LaSrSb₂As₂ in No. 38; HSE (remark: doubtful); density of states within about 0.2 eV of the Fermi level: 0.213 states/eV per atom
YAuNiGe₂ in No. 119; r²SCAN; resistivity from phonons at 300 K (in the basal plane): 31.43 μΩ cm; resistivity from phonons at 300 K (along c): 14.41 μΩ cm; electron-phonon coupling constant λ: 0.476; electrons' mean free path at 300 K: 6.352 nm
RhAg₄ in No. 87, -1.2% uniaxial strain along [001]; PET-OMat-S (machine-learned potential); energy relative to the unstrained cell: 0.425 meV/atom; uniaxial stress, positive in tension: -0.644 GPa
antiperovskite Na₃TeH; GGA-PBEsol; lowest optical phonon at the zone centre (negative if imaginary): 104.4 cm⁻¹; mean electronic relative permittivity: 4.834; long-wavelength refractive index (mean over directions): 2.199; birefringence (extraordinary less ordinary index): 0.000
CsRbAuP in No. 11; DSH; calculated band gap: 1.9 eV
MgBi2F8 in C2/m; SevenNet-l3i5 (machine-learned potential); energy of formation: -2.8 eV per atom
SrFe2PAs in I4mm; GGA-PBEsol; volume: 17 Å³ per atom
half-Heusler ScRhTe, +0.75% biaxial strain in the (001) plane; HSE; calculated band gap: 1.0 eV
Mg₃Sn₂Te₅ in No. 12; r²SCAN; volume: 29 Å³ per atom
GaBi3Se3Te3 in Pm; HSE; calculated band gap: 0.6 eV
HfGaAs in No. 129; PET-OMat-S (machine-learned potential); elastic constant C44: 17.94 GPa; Poisson's ratio (Hill average): 0.348; longitudinal speed of sound in a polycrystal: 3.812 km/s; transverse speed of sound in a polycrystal: 1.841 km/s; elastic Debye temperature: 230.5 K
ZrTiPt2Si2 in P-4m2; r²SCAN; energy of formation: -1.1 eV per atom
Cu₂ZnIn₂Se₃S₂ in No. 8; r²SCAN+rVV10 (remark: doubtful: it includes the strain energy of another functional's geometry); energy of formation: -0.6 eV per atom
Ga₄Al₂Sb₃As₃ in No. 115; WC (remark: doubtful: the gap is so narrow that the bands may be crossed or inverted); calculated smallest direct gap: 0.139 eV
Cd₂ZrO₄ in No. 74; HSE; calculated band gap: 3.0 eV
CaMgVI6 in P312; r²SCAN+D3(BJ) (remark: doubtful); hole mass (harmonic mean over directions): 2.761 m_e
Na₂Li₂PtO₄ in No. 12; SevenNet-0 (machine-learned potential) (remark: without LO-TO splitting); top optical phonon: 569 cm⁻¹
palladium dioxide in No. 186, +1% biaxial strain in the (0001) plane; rev-vdW-DF2; volume: 12 Å³ per atom
Ta₃ZrW₂ in No. 123; PET-OMat-S (machine-learned potential); shear modulus (Hill average): 48.06 GPa; Young's modulus (Hill average): 132.0 GPa; elastic constant C11: 261.0 GPa; elastic constant C12: 144.0 GPa; elastic constant C13: 129.4 GPa; elastic constant C33: 239.1 GPa
Ba2SH2 in P-3m1, at 6 GPa; r²SCAN (remark: without LO-TO splitting); top optical phonon: 859 cm⁻¹
CdSnO3 in P21/m; r²SCAN; volume: 15 Å³ per atom
SrAu₂PdGe in No. 44; r²SCAN; density of states within about 0.2 eV of the Fermi level: 0.433 states/eV per atom; Drude plasma energy (mean over directions): 5.029 eV; resistivity times mean free path, ρλ (mean over directions): 14.40 10⁻¹⁶ Ω m²
BaPt2As in I-42d, -3% uniaxial strain along [110], other dimensions held; OFR2; density of states within about 0.2 eV of the Fermi level: 0.284 states/eV per atom; uniaxial stress, positive in tension: -2.791 GPa
LiRuF₆ in No. 149; GW (G₀W₀@HSE06); calculated band gap: 5.9 eV